Q: What does PET-OMAD-S (machine-learned potential) give for Ta2NbC3 in I4/mmm?
A: The second-order elastic constant C<sub>44</sub> is 111.0 GPa.

Task: estimate the r²SCAN result for TaV<sub>2</sub>Co<sub>6</sub>Ni<sub>3</sub> in R-3m, No. 166 (remark: doubtful).
Answer: formation energy from the elements -0.14 eV atom⁻¹

Q: What does r²SCAN give for Janus PtSSe in P3m1, No. 156 (remark: doubtful)?
A: The DOS within ~0.2 eV of E<sub>F</sub> is 0.115 states/eV per atom.

Q: What does PBEsol give for CdNi<sub>2</sub>O<sub>4</sub> in Fd-3m, No. 227?
A: The ρ is 6.501 g/cm3, the average nearest-neighbor distance is 1.975 angstrom, the lattice parameter a is 8.436 angstrom and the avg. distance from Cd to its 4 NNs is 2.132 angstrom.

Q: What does r²SCAN give for VTaC<sub>2</sub> (110) in P4/mmm, No. 123 (10.9 Å film)?
A: The specific surface energy is 1.55 J m-2.

Task: estimate the PBE+D3(BJ) result for Sn<sub>3</sub>S<sub>2</sub>Se<sub>4</sub> in R3, No. 146.
Answer: cell volume per atom 24.6 A^3/atom

Task: estimate the PBEsol result for MgGeN<sub>2</sub> in P3m1, No. 156 (under +2% of biaxial strain in the (0001) plane (on the ordered crystal's own axes)).
Answer: lattice parameter a 3.273 angstrom and length of lattice vector c 5.316 angstrom

Task: estimate the r2SCAN+D3(BJ) result for Al at the Si position in YScSi<sub>2</sub>O<sub>7</sub> in C2, No. 5 (1 in 6) (remark: doubtful: it includes the strain energy of another functional's geometry).
Answer: ΔE<sub>sub</sub> 2.77 eV

Task: estimate the PBE0 result for Bi at the Te position in wurtzite ZnTe (1 in 18) (remark: doubtful).
Answer: total magnetization of the cell 1 μB

Q: What does r²SCAN give for a neutral Ga-on-As antisite defect in Ga<sub>3</sub>PAsSb in P3m1, No. 156 (24-atom cell)?
A: The DOS within ~0.4 eV of E<sub>F</sub> is 0.199 states/eV per atom.

Task: estimate the HSE06 result for Pt<sub>3</sub>PO<sub>4</sub>F<sub>3</sub> in R3, No. 146.
Answer: computed widest DOS gap near the Fermi level E<sub>F</sub> 2.256 eV and computed HOMO-LUMO energy gap ΔE<sub>HL</sub> 2.256 eV

Task: estimate the PBEsol result for TaWSi<sub>4</sub> (010) in Cmmm, No. 65 (8.0 Å film).
Answer: work function Φ 4.30 eV